Simulation summary

According to r²SCAN+rVV10, an ultrathin sheet of orthorhombic Mg1 Mo1 O6 Te1 in P21212 (1 layer thick) has a mean electron mass of 1.08 electron masses.

At the rev-vdW-DF2 level, Se substituting for Si (site 1 of 3) in open-framework Si (Si24) in Cmcm (1 in 36) (remark: doubtful) shows a net spin moment of the cell of 0.224 μB and a largest spin moment on one atom of 0.016 μB.

At the RS-DDH level, a neutral native H interstitial in rhombohedral Cs1 H1 Se1 in R3m (36-atom host supercell) (remark: doubtful) shows a theoretical widest gap near the Fermi level of 3.146 eV.

According to GGA-PBEsol, Zr6Ru2Li3Zn in I4mm has a longitudinal speed of sound in a polycrystal of 4.697 km/s, a transverse speed of sound in a polycrystal of 2.394 km/s and an elastic Debye temperature of 307.1 K.

According to HSE06, a neutral native Ca interstitial in hexagonal Ca3 Sn1 in P63/m (24-atom host supercell) has a density of states within about 0.4 eV of the Fermi level of 0.445 states/eV per atom.

At the PET-MAD-S 1.6 (machine-learned potential) level, V3Ga2N in P4132 shows an energy of formation of -0.70 eV per atom.

According to HSE06, tetragonal C1 Ge2 in I41/amd has a theoretical band gap of 0.00 eV.

According to MS-B86bl, a (100)-oriented film of Al2 Ca1 Te4 (thickness: approx. 12 Å, indexing: ordered cell, substitution: Se for outermost Te) has an ionization potential of 5.78 eV.

According to GGA-PBEsol, cubic Ru12 W1(001) in Im-3 (slab thickness = 7.1 Å) has a theoretical band gap of 0.00 eV.

At the r²SCAN level, ScNbFeSi2 in C2/m shows an energy of formation of -0.60 eV per atom.

At the vdW-DF-C09 level, As substituting for Ti in BaTiO3 in Amm2 (1 in 6) (remark: doubtful) shows a net spin moment of the cell of 0.332 μB and a largest spin moment on one atom of 0.093 μB.

At the r²SCAN level, tetragonal Al1 Ir2 Mo1(110) in P4/mmm (slab thickness = 4.0 Å) shows a density of states within about 0.2 eV of the Fermi level of 0.881 states/eV per atom.

At the rVV10 level, an ultrathin sheet of monoclinic Mo1 Pt1 Se6 V1 in Cm (1 layer thick) shows an energy of formation of -0.34 eV per atom.

According to LDA, a neutral Sn interstitial in Zr2SnS6 in P-3m1 (36-atom cell, from the pure elements) (remark: doubtful: it includes the strain energy of another functional's geometry) has a defect formation energy of 0.32 eV.

According to evGW0@r²SCAN, antifluorite Mg2C(111) (slab thickness = 12.5 Å) has a theoretical band gap of 1.79 eV.

At the SG4 level, a substitutional Sc impurity at the La site in monoclinic LaTaO4 in P21/c (1 of 4 replaced) shows a theoretical widest gap near the Fermi level of 3.496 eV and a theoretical gap between filled and empty levels of 3.496 eV.

According to r²SCAN, a substitutional Si impurity at the As site in monoclinic As1 Cu1 O4 Tl2 in P21 (1 of 4 replaced) has a substitution energy of -4.08 eV.

According to GGA-PBEsol, Hf2ZrRu3Co3Al3 in Imm2 has a density of states within about 0.4 eV of the Fermi level of 0.259 states/eV per atom, a shear modulus (Hill average) of 104.1 GPa, a Young's modulus (Hill average) of 266.2 GPa, a highest zone-centre vibration of the computed cell of 328.8 cm⁻¹, an energy of mixing from HfRuCoAl and ZrRuCoAl in the F-43m structure of 0.260 meV/atom and a Poisson's ratio (Hill average) of 0.279.

According to r²SCAN, Ti2AlN in P63/mmc has a density of states within about 0.4 eV of the Fermi level of 0.429 states/eV per atom.

According to GGA-PBEsol, a neutral Ga-on-Y antisite in trigonal Cu1 Ga1 Mg3 Y3 Zn1 in P3 (supercell size: 27 atoms, reference: pure elements) has a defect formation energy of 1.41 eV.

According to r²SCAN, tetragonal Hf1 Ni4 P2(001) in P42/mnm (slab thickness = 7.1 Å) has a mean distance to the nearest neighbour of 2.271 Å, a distance between the film's outermost nuclei of 5.479 Å and a shortest distance between two atoms of 2.178 Å.

According to rMGGAC, a substitutional S impurity at the O site (site 2 of 2) in orthorhombic Cr1 O2 in Pnma (dopant: S, 12.5%) has a density of states within about 0.4 eV of the Fermi level of 0.334 states/eV per atom, a spin polarisation near the Fermi level of 90.30 % and a largest spin moment on one atom of 2.457 μB.

According to HSE06, the (100) surface of Sc5CN4 in I4/m (10.7 Å film) has a work function of 3.96 eV.

At the HSE12 level, Sn substituting for Ti in TiRuO3 in P21/m (1 in 8) shows a theoretical widest gap near the Fermi level of 2.537 eV and a theoretical gap between filled and empty levels of 2.537 eV.